1. Zr(NMe2)4 adsorbed on β-Si3N4(0001) with 6.0 F and 6.0 NH per nm², coverage 0.67 per nm², intact: r2SCAN+rVV10 (remark: at best metastable, as a reacted form is lower in r2SCAN+rVV10) d_min(Zr_ads···N_surf), nonbonded 3.58 Å, largest-magnitude change in Zr-N bond length on adsorption (signed) 0.030 Å, largest-magnitude change in C-N bond length on adsorption (signed) 0.011 Å